Simulation summary

WSeTe [#62] by PET-OMAD-S (machine-learned potential) (remark: doubtful: it includes the strain energy of another functional's geometry) => heat of formation -0.3 eV per atom
Ti₃Ta₅C₄ [#156] by DFT (PBE) => heat of formation -0.5 eV per atom
IrCoAl₂ [#123] by PET-OMat-S (machine-learned potential) => heat of formation -0.8 eV per atom
Ga₃As₂Sb [#156] by DFT (PBE) (remark: doubtful: it includes the strain energy of another functional's geometry) => heat of formation -0.2 eV per atom
TiReTe₄ [#187] by rev-vdW-DF2 => heat of formation -0.2 eV per atom
Mg₃Zn₅Te₈ [#25], Pmm2 ordering, 54% unlike pairs by DFT (PBEsol) => heat of formation -0.5 eV per atom
Ba₃ZrTi₂Se₉ [#99] by SevenNet-l3i5 (machine-learned potential) => heat of formation -1.5 eV per atom
RuNiCu [P3m1] by PET-OMat-S (machine-learned potential) => heat of formation 0.2 eV per atom
AgSbOTe [#156] by DFT (PBE) (remark: doubtful: it includes the strain energy of another functional's geometry) => heat of formation -0.1 eV per atom
AuAg₂Sn [#225] by PET-MAD-S 1.6 (machine-learned potential) => heat of formation 0.1 eV per atom
In₄Ga₃As₇ [#160], R3m ordering, 14% unlike pairs by r2SCAN meta-GGA (remark: doubtful: it includes the strain energy of another functional's geometry) => heat of formation -0.4 eV per atom
caesium dibromochloride [#123] by RPBE (remark: doubtful: it includes the strain energy of another functional's geometry) => heat of formation -1.0 eV per atom
half-Heusler TiNiGe [#216] by SevenNet-0+D3(BJ) (machine-learned potential) => heat of formation -0.7 eV per atom
Na₅YSe₂S₂ [#4] by DFT (PBEsol) => heat of formation -1.3 eV per atom
AgNi₂Al₃ [#10] by r2SCAN meta-GGA => heat of formation -0.4 eV per atom
Mg₂Ni₃Ga [#166] by DFT (PBEsol) => heat of formation -0.4 eV per atom
Ti2Ru2CN [I-4m2] by PET-OMat-S (machine-learned potential) => heat of formation -0.4 eV per atom
AuMg₃ [#194] by r²SCAN+D4 (remark: doubtful: it includes the strain energy of another functional's geometry) => heat of formation -0.4 eV per atom
WAs [#186] by r2SCAN meta-GGA => heat of formation 0.5 eV per atom
Ag₃CuNi₂Sn₂ [#6] by DFT-LDA (remark: doubtful: it includes the strain energy of another functional's geometry) => heat of formation 0.0 eV per atom
Ge3Sn [P-4m2] by DFT (PBE) => heat of formation 0.0 eV per atom
Hf₂V₂GeSi [#99] by DFT (PBEsol) => heat of formation -0.7 eV per atom
ZrMoN₂ [#174] by SevenNet-l3i5 (machine-learned potential) => heat of formation -0.8 eV per atom
Ta3VS10 [Amm2] by WC => heat of formation -0.6 eV per atom
HfZr₃O₈ [#25] by DFT (PBEsol) => heat of formation -3.6 eV per atom
LiNbCl₃ [#194] by DFT (PBEsol) => heat of formation -1.2 eV per atom
Ta3Mn3Sn2 [P-6m2] by DFT (PBE) => heat of formation 0.1 eV per atom
Sn₄S₅Se₃ [#6], Pm ordering, 33% unlike pairs by PBE+D3(BJ) => heat of formation -0.5 eV per atom
Sr₂HgOsO₆ [#225] by MACE-MPA-0 (machine-learned potential) => heat of formation -1.7 eV per atom
Pt₂GeSi [#26] by DFT (PBEsol) (remark: doubtful: it includes the strain energy of another functional's geometry) => heat of formation -0.6 eV per atom
Fe₅Co₂Ni₃ [#10] by DFT (PBEsol) => heat of formation 0.0 eV per atom
Fe3CoPd3Ni5 [Pmm2] by r2SCAN meta-GGA (remark: doubtful: it includes the strain energy of another functional's geometry) => heat of formation -0.1 eV per atom